With DFT (r2SCAN), we obtain for Pt6Sr2BP in R-3m, #166 an interband ε2 (0.5 eV) of 63, an interband ε2 (0.75 eV) of 59, an interband ε2 (1 eV) of 39, an interband ε2 (1.25 eV) of 26, an interband ε2 (1.5 eV) of 24 and an interband ε2 (2 eV) of 17. Calculations on Rb2CaPbF6 in Fm-3m with DFT (r2SCAN) yield a nearest neighbours (Ca–F) of 2.22 Å, a nearest neighbours (Pb–F) of 2.40 Å and a nearest neighbours (Rb–F) of 3.27 Å. Calculations on CePd2Ga2 in P4/nmm with DFT (r2SCAN) yield a formation energy of -0.82 eV per atom. With DFT (r2SCAN), we obtain for Cu3TeS2 in C2/m, #12 a formation energy of -0.15 eV per atom. Calculations on W2BiAgO8 in I-4, #82 with DFT (r2SCAN) yield an elastic constant (C11) of 140 GPa, an elastic constant (C12) of 80.9 GPa, an elastic constant (C13) of 63.6 GPa, an elastic constant (C33) of 122 GPa, an elastic constant (C44) of 22.3 GPa and an elastic constant (C66) of 38.4 GPa. With r2SCAN+rVV10, we obtain for C3H14F5N in P-1, #2 an electron effective mass of 0.80 electron masses. With DFT (r2SCAN), we obtain for HfTiZn4 in F-43m a permittivity at 633 nm (ε1) of -4.0 and a permittivity at 633 nm (ε2) of 19. Calculations on InMgCaSr in F-43m, #216 with DFT (r2SCAN) yield a plasma frequency of 4.39 eV, a rms Fermi velocity of 6.70 ×10⁵ m/s and a resistivity times mean free path of 17.5 ×10⁻¹⁶ Ω m².